Computed values

reaction Ru(acac)2(CO)2* + O* → Ru(CH3C(O)CHC(CH2)O)(acac)(CO)2* + OH* on Ru(10-15) precovered with 5.9 O per nm², 1.69 nm² cell, acac: acetylacetonate by harmonic transition-state theory on r2SCAN+rVV10//rev-vdW-DF2 (remark: the same calculation in rev-vdW-DF2 missed its lab check on clean surfaces' barriers; the layer rearranges into a higher form than its reference, and a lower one may exist; the search may have missed a lower arrangement of the layer; may be too fast, as any rise to the separated fragments isn't counted) -> log10 k_fwd (s⁻¹ per site, unit coverages) at 200 °C -2.2, log10 k_fwd (s⁻¹ per site, unit coverages) at 300 °C 0.4, log10 k_fwd (s⁻¹ per site, unit coverages) at 400 °C 2.3
Ti5Si3 (pentatitanium trisilicide) (P6_3/mcm, No. 193), H hopping between interstitial positions, no tunneling, in the fastest direction, along [001] by RPBE + harmonic transition-state theory on rescaled r2SCAN geometries and vibrations (remark: not checked against measurements) -> log10 of the diffusion coefficient in m²/s at 100 °C -11.1, log10 of the diffusion coefficient in m²/s at 400 °C -9.0, log10 of the diffusion coefficient in m²/s at 800 °C -8.0, effective activation energy of diffusivity, −kB d(ln D)/d(1/T), at 400 °C 0.35 eV, log10 of the diffusion pre-exponential factor D0 (m²/s) at 400 °C -6.3
P21/c monoclinic phase of HfO2 with La dopants at 6.25% of cation sites and charge-neutralizing O vacancies at 1.56% of sites, clamped to the polar phase's (111) plane at +2% biaxial strain, in its own lowest orientation, one quasi-random Hf30La2O63 cell by HSE06 on r2SCAN+rVV10 geometries (remark: not checked against measurements) -> energy difference from the polar Pca2_1 film, E − E_film(Pca2_1) 7.0 meV per formula unit
amorphous indium gallium zinc oxide with an atomic ratio of In:Ga:Zn = 5:1:6, O atom (neighbours In at 2.09 Å (which has 6 O), In at 2.12 Å (3 O), In at 2.17 Å (6 O); 3.52 Å from the defect) at an O vacancy with one H 2.7 Å away (charge -1; as H on metal; the missing O was bonded to 2 In and 2 Zn; the metals nearest to the vacant site are In at 1.7 Å, Zn at 1.9 Å, In at 2.0 Å, Zn at 2.7 Å and Ga at 3.6 Å) by LAK on r2SCAN geometries (remark: such values missed their lab check; a learned potential made the glass; it may ionize in a larger cell; metals trap two of the electrons, and in HSE06 such forms are almost never as stable as charge +1) -> electric quadrupole coupling constant C_Q of the O-17 nucleus 4.07 MHz, quadrupolar asymmetry parameter ηQ 0.27
amorphous indium zinc oxide with an atomic In:Zn ratio of 5:1, O atom (bonded to 3 In at 2.07 to 2.20 Å), defect-free, quenched sample 6 by HSE06 on r2SCAN geometries (remark: such values missed their lab check; a learned potential made the glass) -> electric quadrupole coupling constant C_Q of the O-17 nucleus 2.40 MHz
amorphous Ga-Zn oxide (Ga:Zn = 1:2), H atom (of a hydroxyl; nearest O at 0.973 and 2.33 Å; its O has Zn at 1.97 Å (which has 4 O), Zn at 2.07 Å (4 O), Zn at 2.08 Å (4 O)) at interstitial H (charge +1; as a hydroxyl; nearest metals Zn at 2.5 Å, Zn at 2.5 Å, Zn at 2.5 Å, Zn at 2.8 Å and Zn at 2.8 Å) by r²SCAN (remark: such values missed their lab check, which had only other elements; a learned potential made the glass) -> ²H quadrupole coupling C_Q (eQV_zz/h) 0.280 MHz, quadrupolar asymmetry parameter ηQ 0.01
aqueous-phase Si–N bond scission in the SiCN cluster model Si(CH3)(OH)2-NHSiH3 by HF in the presence of HCl, 3 further explicit waters, etchant at 1 mol/L, its parts already together, an alternative to the lowest path found, direct path with no adduct by LC-ωPBE-D3(BJ)/SMD//B3LYP-D4 (remark: this method missed its lab check; ωB97M-V's Si-N barriers are far below those from measured etch rates) -> largest free energy barrier at 25 °C measured from the reactants or any preceding minimum 26.6 kJ mol⁻¹
RhSi (Pnma), dissolved Re, rich limits set by the pure elements or spontaneous vacancies, ignoring other compounds by RPBE on r2SCAN geometries (remark: not checked against measurements) -> activation energy for interstitial diffusion at equilibrium under Rh-rich conditions, referenced to the most stable site 3.53 eV, activation energy for interstitial diffusion at equilibrium under Si-rich conditions, referenced to the most stable site 5.11 eV
bulk CuCl2 (C2/m), etch reaction CuCl2(s) + H(Me2amd)(g) → CuCl(Me2amd)(g) + HCl(g) (Me2amd = N,N'-dimethylacetamidinate) by RPBE//r2SCAN+rVV10 (remark: only r2SCAN+rVV10 has a lab check's verdict) -> overall reaction energy per atom removed 0.68 eV
clean rutile-TiO2(110) slab, N atom (in C6H14N; bonded to 2 C, and to Ti of the surface) of the adsorbed product of the step SiH3(NiPr2) → SiH3* + NiPr2*, coverage 0.87 per nm² by PBEsol ΔSCF on r2SCAN+rVV10 geometries (remark: not checked against measurements; the product may have lower forms) -> N 1s binding energy shift relative to N bonded to 2 C and Si in gas-phase SiH3(NiPr2) -0.44 eV
wurtzite gallium mononitride (P6_3mc, No. 186), In-Be pair (In_Ga–Be_i), charge +2, Cs symmetry, local vibrational mode: the 2nd highest of 5 by HSE06 at r2SCAN's lattice -> harmonic frequency ω 842 cm^-1
WO3 in the amorphous state, reaction W-O + H2O → W-OH + H-O of one molecule with one W-O bond, at one 1.94 Å bond picked as typical, with the attacked W bonded to 6 O, and the leaving O to 2 W at an angle of 121° to the bond, in the product by r2SCAN+rVV10 (remark: a learned potential made the glass; other bonds change too; its cells are open ones, with large voids) -> W···O separation of the attacked centre and the leaving atom 4.04 Å, interatomic distance from the attacked W center to the O of the reacting molecule 1.82 Å, distance between the O of the molecule and the transferred H 2.88 Å, O···H distance (leaving atom to transferred atom) 1.03 Å